Calculated properties

terbium gold oxide (Tb$_{3}$AuO$_{6}$) in P-1 | DFT-r2SCAN | mass density 9.32 g/cm³ | energy relative to competing phases -15 meV per atom
calcium niobium oxide (CaNb$_{2}$O$_{4}$) in Pc | DFT-r2SCAN | mass density 5.42 g/cm³ | energy relative to competing phases 31 meV per atom | atomisation energy per atom 6.66 eV/atom